r²SCAN run on Al,V-codoped polar orthorhombic ZrO₂ (Pca2₁) with 9.38% Al and 9.38% V on the cation sites, unstressed, one Zr₂₆Al₃V₃O₆₄ special quasi-random structure, single-domain, long axis labelled 1, positive 3 along the polarization relative to the fluorite parent phase (remark: not checked against measurements; the polar phase is strongly distorted) finished: elastic constant C11 = 134 GPa, elastic constant C22 = 329 GPa, elastic constant C33 = 330 GPa, elastic constant C23 = 128 GPa, elastic constant C13 = 45 GPa, elastic constant C12 = 72 GPa
r²SCAN run on W_Ru substitutional defect in amorphous Ru₇₂B₂₈, averaged over the different sites (remark: not checked against measurements; a learned potential made the glass; other atoms move most in some hops; sites were chosen for an easy hop of the host's atom) finished: migration energy for exchange with a neighbouring Ru vacancy = 0.79 eV
RPBE on r2SCAN+rVV10 geometries run on lone Y atom on free-standing graphene with a divacancy edge-decorated by one H per rim atom (4 rim atoms) (remark: the same calculation in r2SCAN+rVV10 missed its lab check) finished: E_sheet + E_free atom − E_sheet+atom at the most stable site = 2.06 eV, ETS − E_free atom for penetration through the sheet = -0.15 eV, lowest-energy-site energy with respect to an adatom on the pristine monolayer = -1.11 eV, energy at the top of the pass-through path measured from the adatom state on the pristine monolayer = 0.80 eV
harmonic transition-state theory on RPBE//rev-vdW-DF2 run on splitting of surface-bound PF into adsorbed fluorine and phosphorus atoms on Al/Ir-terminated IrAl(110) (remark: an adsorbate has partly split; the saddle has no imaginary mode on a rigid slab; the saddle is mainly another motion than the bond's breaking) finished: log10 of the rate constant of the forward reaction in s⁻¹ at 200 °C = 9.8, log10 of the rate constant of the forward reaction in s⁻¹ at 300 °C = 10.4, log10 of the rate constant of the forward reaction in s⁻¹ at 400 °C = 10.7
RPBE//r2SCAN+rVV10 run on Si(100)-(2×1):H with one H per dimer atom, etch step (*O)2(*SiH)SiH + H2O2(g) → (*O)(*SiH)SiH(OH) + *OOH (H2O2 breaking the Si-O back bond; O inserted in two of its back bonds), 1.18 nm² surface cell (remark: not checked against measurements) finished: reaction energy from separated reactants to product = 0.30 eV
ωB97M-V//ωB97X-D3(BJ) run on gas-phase dissociative ionization e⁻ + Si(nPr)(OMe) → Si(OMe) + nPr⁺ (rearranged) + 2 e⁻ (remark: not checked against measurements) finished: thermochemical onset at 0 K = 10.12 eV
LAK on r2SCAN geometries run on low-density non-crystalline InGaZnO₄ (mass density 5.53 g/cm³), Zn atom (neighbours O at 1.89 and 1.93 Å; H at 1.68 and 1.75 Å; nearest metal Ga at 3.15 Å; 1.68 Å from the defect) at an O vacancy holding two H (charge +1; as two H on metals; the missing O was bonded to 1 Ga and 2 Zn; nearest metals Zn at 1.8 Å, Ga at 2.2 Å, Zn at 2.5 Å, Zn at 3.3 Å and Ga at 3.7 Å) (remark: a learned potential made the glass; the structure isn't a minimum in HSE06; this form is never the stable one in HSE06) finished: site-projected s spin magnetisation (PAW sphere) = -0.012 electrons, p-orbital spin population in the atom's PAW sphere = 0.007 electrons, d-projected spin population within the atomic PAW sphere = 0.057 electrons
HSE06 on r2SCAN geometries run on amorphous oxide of In and Ga in the atomic ratio 3:1, O atom (bonded to 2 In and 2 Ga at 1.88 to 2.19 Å), melt-quench model no. 4, without defects (remark: such values missed their lab check; a learned potential made the glass) finished: nuclear quadrupole coupling constant C_Q of ¹⁷O = -2.74 MHz